Simulation summary

hybrid DFT (HSE06) predicts that gamma-bismuth pyrostannate (uniaxially strained by +2% along [110]) has a calculated smallest direct gap of 4.149 eV and a median energy of the optical transitions of 7.343 eV.
PET-OMAD-S (machine-learned potential) gives In₂Ga₂Sb₃As (R3m) a lowest optical phonon at the zone centre (negative if imaginary) of 29.35 cm⁻¹.
r2SCAN+rVV10 predicts that PbGe8C (R3m) (remark: doubtful: the k-mesh, or the interpolation on it, may be too coarse) has a density of states within about 0.2 eV of the Fermi level of 0.079 states/eV per atom.
DFT (PBEsol) predicts that Pt₇Ge (Fm-3m) (uniaxially strained by +1% along [110]) has a density of states within about 0.2 eV of the Fermi level of 1.075 states/eV per atom, an energy relative to the unstrained cell of 0.542 meV/atom and a uniaxial stress, positive in tension of 1.367 GPa.
DFT (PBEsol) predicts that Lu₂SbTe (Fd-3m) has a calculated band gap of 0.00 eV.
DFT (r2SCAN) gives Ni3Fe2Co2 (Imm2) a net magnetic moment of 1.59 μB per atom.
HSEsol gives Co₂ZrSi₂ (I4/mmm) (+3% biaxial strain parallel to (100)) a density of states within about 0.2 eV of the Fermi level of 0.301 states/eV per atom.
hybrid DFT (HSE06) gives Ba₂Au₃P₃ (Immm) a density of states within about 0.4 eV of the Fermi level of 0.247 states/eV per atom.
DFT (PBEsol) gives Ce₂PdIn₈ (P4/mmm) (under 4 GPa) a volume of 22.5 Å³ per atom.
PBEsol+DMFT gives NbNi₂Fe (P4/mmm) a calculated band gap of 0.00 eV.
DFT (PBEsol) predicts that Y₂BiN₂ (I4/mmm) (remark: doubtful: the cell is unstable against strain in DFT) has an elastic constant C11 of 25.55 GPa, an elastic constant C12 of 65.71 GPa, an elastic constant C13 of 35.37 GPa, an elastic constant C33 of 18.96 GPa and an elastic constant C44 of 10.00 GPa.
HSE06+D3 gives Cl (chlorine) (Cmce) (uniaxially strained by +2.25% along [100]) a mean electron effective mass of 3.52 electron masses.
GW (G0W0 from PBEsol) predicts that Mg2CdZnTe4 (Cm) (-1.5% uniaxial strain along [001]) has a calculated smallest direct gap of 2.270 eV.
evGW0@r2SCAN gives ordered SnSe₀.₇₅Te₀.₂₅ (Pm) a calculated band gap of 0.76 eV.
DFT (r2SCAN) gives NaRhF₆ (R-3) (+1% biaxial strain parallel to (0001)) a density of states within about 0.2 eV of the Fermi level of 0.691 states/eV per atom, a spin polarisation near the Fermi level of -100 %, a largest spin moment on one atom of 1.232 μB and a mean in-plane stress, positive in tension of 0.191 GPa.
hybrid DFT (HSE06) predicts that MgAl₂SiO₆ (R-3) has a calculated smallest direct gap of 7.883 eV and a hole mass (harmonic mean over directions) of 1.853 m_e.
DFT (r2SCAN) predicts that AgPSe (Pnma) (+0.8% biaxial strain parallel to (001)) has a density of states within about 0.4 eV of the Fermi level of 0.125 states/eV per atom, an energy relative to the unstrained cell of 0.565 meV/atom and a mean in-plane stress, positive in tension of 0.520 GPa.
TPSS predicts that YLuMg₂P₂O₂ (P2/m) has a calculated smallest direct gap of 1.958 eV.
rVV10 gives C₃₄H₂₄Se₂ (C2/c) a shear modulus (Hill average) of 6.10 GPa, a Young's modulus (Hill average) of 16.09 GPa and a Poisson's ratio (Hill average) of 0.318.
rigid-ion Morse (force field) predicts that ordered Ba₀.₅Sr₀.₅O (P-6m2) (uniaxially strained by +2% along [11-20]) has a volume of 19.1 Å³ per atom.
hybrid DFT (HSE06) gives ScAl3N4 (P-43m) an onset of strong absorption (10 per μm) of 5.417 eV, a reflectance at 589 nm of 13.41 %, a refractive index at 589 nm of 2.155, an extinction coefficient at 589 nm of 0.000, a refractive index at 193 nm of 2.992 and an extinction coefficient at 193 nm of 0.833.
MACE-MPA-0 (machine-learned potential) gives HfNbMo₂N₄ (P-3m1) a formation energy of -0.78 eV per atom.
vdW-DF2 predicts that Hf5Pd (Cmmm) has a calculated band gap of 0.00 eV.
PET-OMat-S (machine-learned potential) predicts that Sc3CoGa3Ge2 (P-62m) has an elastic constant C44 of 75.80 GPa, a Poisson's ratio (Hill average) of 0.239, a longitudinal speed of sound in a polycrystal of 5.407 km/s, a transverse speed of sound in a polycrystal of 3.164 km/s and an elastic Debye temperature of 405.5 K.